AM05 predicts that Ti₄MoCo₃ (P4/mmm) has a density of states within about 0.4 eV of the Fermi level of 1.036 states/eV per atom.
TM predicts that a Sn-for-Al substitution (Sn_Al) in Ca₂MgAl₃ (R3̄m) (substitution level 1/24) has a density of states within about 0.4 eV of the Fermi level of 0.550 states/eV per atom.
DFT (PBEsol) predicts that YPtP (P6̄m2) has a density of states within about 0.4 eV of the Fermi level of 0.389 states/eV per atom.
WC gives an Ag-for-Pt substitution (Ag_Pt) in orthorhombic PtSi (Pnma) (substitution level 1/16) a density of states within about 0.4 eV of the Fermi level of 0.267 states/eV per atom.
HISS gives MgRh₂Si (Fm3̄m) a density of states within about 0.4 eV of the Fermi level of 0.197 states/eV per atom.
hybrid DFT (HSE06) predicts that a neutral B vacancy in hP16-WB3 (P63/mmc) (48-atom cell) has a density of states within about 0.4 eV of the Fermi level of 0.093 states/eV per atom.
hybrid DFT (HSE06) gives Si substituting for Ge in V4GaGe (P4/mmm) (1 in 4) a density of states within about 0.4 eV of the Fermi level of 0.431 states/eV per atom.
hybrid DFT (HSE06) gives neutral Ge on the Al site (Ge_Al) in Hf₃PtAl₃Ge₂ (P31m) (simulation box of 27 atoms) a density of states within about 0.4 eV of the Fermi level of 0.424 states/eV per atom.
hybrid DFT (HSE06) gives Co substituting for Cu in CaNi3CuB (P6/mmm) (1 in 6) a density of states within about 0.4 eV of the Fermi level of 0.262 states/eV per atom, a spin polarisation near the Fermi level of -4.14 %, a net spin moment of the cell of 2.747 μB and a largest spin moment on one atom of 2.484 μB.
hybrid DFT (HSE06) predicts that Co₂AgS₄ (I4₁/amd) has a density of states within about 0.4 eV of the Fermi level of 0.340 states/eV per atom.
HISS predicts that In3Al2As5 (C2/m) has a density of states within about 0.4 eV of the Fermi level of 0.375 states/eV per atom.
DFT (PBEsol) gives CaLa2Ag5Au (Amm2) a density of states within about 0.4 eV of the Fermi level of 0.677 states/eV per atom, a shear modulus (Hill average) of 16.46 GPa, a Young's modulus (Hill average) of 45.10 GPa, a highest zone-centre vibration of the computed cell of 172.2 cm⁻¹, an energy of mixing from CaLa2Ag6 and CaLa2Au6 in the P6/mmm structure of -11.52 meV/atom and a Poisson's ratio (Hill average) of 0.370.
LAK predicts that CaMg4Rh (Pmma) has a density of states within about 0.4 eV of the Fermi level of 0.495 states/eV per atom.
BEEF-vdW gives Pb₂FeNbO₆ (I4/mmm) (remark: not the ground state) a density of states within about 0.4 eV of the Fermi level of 0.136 states/eV per atom, a spin polarisation near the Fermi level of 3.24 % and a largest spin moment on one atom of 3.996 μB. Experiment gives PbFe0.5Nb0.5O3 (alloy, rhombohedral perovskite, R3) an ordered moment of 2.55 μB (polycrystal, for Fe, 4.2 K, neutron diffraction).
DFT (PBEsol) gives Au substituting for Ni in Ba6NiCu (P-31c) (1 in 4) a density of states within about 0.4 eV of the Fermi level of 0.977 states/eV per atom.
DFT (PBEsol) predicts that a Bi-for-Sb substitution (Bi_Sb) in Sc₃Hf₂Sb₃ (P6₃/mcm) (substitution level 1/12) has a density of states within about 0.4 eV of the Fermi level of 0.629 states/eV per atom.
hybrid DFT (HSE06) predicts that a neutral Ir vacancy (V_Ir) (site 2 of 3) in La₂TiIr₄Ge₃ (P4̄m2) (simulation box of 30 atoms) has a density of states within about 0.4 eV of the Fermi level of 0.519 states/eV per atom.
TM gives a neutral Te vacancy (V_Te) (site 1 of 2) in ordered Sc₃SiTe₁.₅Se₀.₅ (P1̄) (simulation box of 36 atoms) a density of states within about 0.4 eV of the Fermi level of 0.423 states/eV per atom.
DFT (r2SCAN) gives Ti substituting for W (site 4 of 4) in NbW7 (P4/mmm) (1 in 28) a density of states within about 0.4 eV of the Fermi level of 0.387 states/eV per atom.
DFT (r2SCAN) predicts that a neutral Sn vacancy in Pd13Sn2 (P-1) (30-atom cell) has a density of states within about 0.4 eV of the Fermi level of 1.151 states/eV per atom.
r2SCAN+rVV10+SOC gives a Pd-for-Ru substitution (Pd_Ru) (site 2 of 3) in Ru₅NiAl₆ (P4/mmm) (substitution level 1/20) a density of states within about 0.4 eV of the Fermi level of 0.570 states/eV per atom.
AM05 predicts that a La-for-Y substitution (La_Y) in YCuSi (P6₃/mmc) (substitution level 1/8) has a density of states within about 0.4 eV of the Fermi level of 0.504 states/eV per atom.
HLE17 gives TaNb₄Ti₂C₇ (R3̄m) a density of states within about 0.4 eV of the Fermi level of 0.360 states/eV per atom.
DFT (PBEsol) gives VMoMnFeAl (R3m) a density of states within about 0.4 eV of the Fermi level of 0.642 states/eV per atom.
HSEsol gives IrSn (P3̄m1) a density of states within about 0.4 eV of the Fermi level of 0.277 states/eV per atom.
vdW-DF3-opt1 gives a Br-for-B substitution (Br_B) in AlB2-type TaB₂ (P6/mmm) (substitution level 1/16) a density of states within about 0.4 eV of the Fermi level of 0.295 states/eV per atom.
DFT (PBEsol) gives a neutral interstitial Xe atom (Xeᵢ) in Ti₂AlSn (P4/mmm) (simulation box of 32 atoms) a density of states within about 0.4 eV of the Fermi level of 0.769 states/eV per atom.
DFT (r2SCAN) predicts that an Al-for-Si substitution (Al_Si) in La₂RhSi₃ (P6/mmm) (substitution level 1/12) has a density of states within about 0.4 eV of the Fermi level of 0.465 states/eV per atom.
DFT (r2SCAN) predicts that a neutral La vacancy (V_La) in La₂Ir₄GaAs₃ (P4̄m2) (simulation box of 30 atoms) has a density of states within about 0.4 eV of the Fermi level of 0.489 states/eV per atom.
r2SCAN+D3(BJ)-ATM gives Cd4HgO5 (C2/m) a density of states within about 0.4 eV of the Fermi level of 0.305 states/eV per atom.
DFT (r2SCAN) predicts that a Hg-for-Au substitution (Hg_Au) in Au₃Ag₃Al₂ (P6̄2m) (substitution level 1/9) has a density of states within about 0.4 eV of the Fermi level of 0.219 states/eV per atom.
DFT (PBEsol) gives neutral Pd on the Rh site (Pd_Rh) in RhPd₃ (Pm3̄m) (simulation box of 32 atoms) a density of states within about 0.4 eV of the Fermi level of 1.651 states/eV per atom.